Computed values

BaLaAg₂Sb₂ (#164) (lattice parameters set to BaLaPd₂Sb₂ values) was studied in DFT-PBEsol, where its resistivity at 300 K equals 95.0 μΩ cm.
Within DFT-r2SCAN, Cd5Ag (P-6m2) is found to have a resistivity at 300 K of 7.0 μΩ cm.
Within DFT-PBEsol, SrAuZnSi2 (I-4m2) is found to have a resistivity at 300 K of 15.6 μΩ cm.
Ta₂VMo₃ (#123) (lattice parameters set to Ta₂NbMo₃ values) was studied in DFT-r2SCAN, where its resistivity at 300 K equals 8.1 μΩ cm.
Ti3MoCN (Imm2) was studied in DFT-r2SCAN, where its resistivity at 300 K equals 41.1 μΩ cm.
Hf₂LiGa (#225) was studied in DFT-PBEsol, where its resistivity at 300 K equals 26.3 μΩ cm.
Within DFT-PBEsol, Zr₅RuAl₄ (#123) is found to have a resistivity at 300 K of 62.2 μΩ cm.
Within DFT-PBEsol, HfPd₅Zn (#123) is found to have a resistivity at 300 K of 12.1 μΩ cm.
Within DFT-PBEsol, Mg₃Cu₂In (#123) (lattice parameters set to Mg₃Pd₂In values) is found to have a resistivity at 300 K of 6.2 μΩ cm.
Within DFT-PBEsol, WTi₃N₄ (#35) (lattice parameters set to WMo₃N₄ values) is found to have a resistivity at 300 K of 63.0 μΩ cm.
Ti₄ZnC₂Sb (#187) was studied in DFT-PBEsol, where its resistivity at 300 K equals 32.8 μΩ cm.
TiVGe (#46) was studied in DFT-r2SCAN, where its resistivity at 300 K equals 49.8 μΩ cm.
SrMg₂Ag₄ (#139) was studied in DFT-PBEsol, where its resistivity at 300 K equals 10.2 μΩ cm.
Within DFT-PBEsol, In₃NAsSb (#156) (uniaxial [11̄00] strain of +1%) (remark: doubtful) is found to have a resistivity at 300 K of 113.4 μΩ cm.
Within DFT-PBEsol, SrMgZn₂ (#166) is found to have a resistivity at 300 K of 19.6 μΩ cm.
Within DFT-PBEsol, V2NbSi2 (P4/mbm) (remark: doubtful) is found to have a resistivity at 300 K of 83.0 μΩ cm.
NbW3MoC5 (P3m1) was studied in DFT-r2SCAN, where its resistivity at 300 K equals 26.3 μΩ cm.
CuRh₂ (#164) (lattice parameters set to IrRh₂ values) was studied in DFT-r2SCAN, where its resistivity at 300 K equals 9.1 μΩ cm.
Within DFT-r2SCAN, Sc2PdCu (P4/mmm) (remark: doubtful) is found to have a resistivity at 300 K of 17.2 μΩ cm.
Ti₃MoRu₂ (#123) was studied in DFT-r2SCAN, where its resistivity at 300 K equals 14.0 μΩ cm.
TaMo₃ (#63) was studied in DFT-PBEsol, where its resistivity at 300 K equals 4.6 μΩ cm.
TaNb2C3 (P-6m2) was studied in DFT-PBEsol (remark: doubtful), where its resistivity at 300 K equals 85.6 μΩ cm.
TiCuZn (#99) was studied in DFT-PBEsol, where its resistivity at 300 K equals 24.3 μΩ cm.
Ta₂HfMoP₄ (#156) (lattice parameters set to Ta₂NbMoP₄ values) was studied in DFT-r2SCAN, where its resistivity at 300 K equals 44.3 μΩ cm.
Within DFT-PBEsol, TiTaNb₂W₄ (#12) is found to have a resistivity at 300 K of 14.8 μΩ cm.
Within DFT-PBEsol, Ti₅HfN₆ (#164) is found to have a resistivity at 300 K of 17.4 μΩ cm.
ZrRu₄Zn₂Ge (#123) was studied in DFT-PBEsol, where its resistivity at 300 K equals 23.1 μΩ cm.
Within DFT-PBEsol, Sc2Cu2GeSn (P3m1) (remark: doubtful) is found to have a resistivity at 300 K of 21.7 μΩ cm.
Within DFT-PBEsol, TiNbSnC (#164) is found to have a resistivity at 300 K of 19.2 μΩ cm.
Ti₃TaSn₂ (#164) was studied in DFT-PBEsol, where its resistivity at 300 K equals 70.8 μΩ cm.
Within DFT-PBEsol, VB (#141) is found to have a resistivity at 300 K of 12.2 μΩ cm. Measurements on VB (Cmcm) find a resistivity of 35 μΩ cm (293 K).
RuRhGaGe (#216) (lattice parameters set to RuCoGaGe values) was studied in DFT-PBEsol, where its resistivity at 300 K equals 10.4 μΩ cm.